MgW2Si2 (P4/mbm, #127) by HSE -> formation energy from the elements -0.08 eV atom⁻¹